Simulation summary

With DFT-HSE06, we obtain for C2OZr4 (C2/m, no. 12) a calculated band gap of 0.00 eV.

Calculations on the La2PdZn(100) surface (P21/m, no. 11) (d_slab = 11.1 Å) with rev-vdW-DF2 yield a work function φ of 2.80 eV.

With PET-OMat-S (machine-learned potential), we obtain for BaRu2Ge2 (Fddd) an average volume per atom of 22.1 Å³ per atom.

Calculations on the NiPt2Zn(100) surface (I4/mmm, no. 139) (d_slab = 5.8 Å) with TM yield a calculated band gap of 0.00 eV.

With DFT-r2SCAN, we obtain for BiSbTe2O7 (C2) (remark: doubtful: the cell and its end members may not have kept one structure) a Bi2Te2O7–Sb2Te2O7 mixing energy (C2/m endmembers as reference) of -6.421 meV atom⁻¹.

With HISS, we obtain for the Al2La2Pd(001) surface (C2/m, no. 12) (d_slab = 9.2 Å) (remark: doubtful: the cells may differ in a second way, such as a distortion that only some of them made, so their differences needn't come from the stated change) a work function φ of 2.92 eV.

Calculations on TaW5 (C2/m) with PET-MAD-S 1.6 (machine-learned potential) yield an average volume per atom of 16.2 Å³ per atom.

With PBEsol+DMFT, we obtain for the (10-10) surface of Ti6CoS2 (P-62m) (5.8 Å film) a highest long-lived on-site d-electron moment in the paramagnetic (PM) phase of 0.394 Bohr magnetons, a largest instantaneous d-shell moment m_inst of 1.704 Bohr magnetons and a quasiparticle mass enhancement factor m*/m_b of 1.327.